Simulation summary

## HfTaTe (P4/nmm)
r²SCAN+rVV10 results
formation energy: -0.52 eV per atom

## NaCaY2F9 (I4/mmm)
r²SCAN0 results
formation energy: -4.29 eV per atom

## BeThN2 (I-42d), no spin
PBE results
formation energy: -0.94 eV per atom

## CeIrGa (P4/nmm)
r²SCAN results
formation energy: -0.77 eV per atom

## LiMnCl3 (P1)
r²SCAN results
formation energy: -1.79 eV per atom

## Fe2VAl (Fm-3m)
PBE results
formation energy: -0.43 eV per atom

## LiAlC (F-43m)
r²SCAN+rVV10 results
formation energy: -0.21 eV per atom

## Te2SO7 (Pmn2_1)
r²SCAN+rVV10 results
formation energy: -1.27 eV per atom

## Zr3Si7C7N3 (P3m1)
PBE results
formation energy: -0.60 eV per atom

## SrAg2SiS4 (I222)
r²SCAN results
formation energy: -1.02 eV per atom

## TaRe2B (Pnma)
PBE results
formation energy: -0.42 eV per atom

## KCoSi2O6 (C2)
r²SCAN results
formation energy: -2.37 eV per atom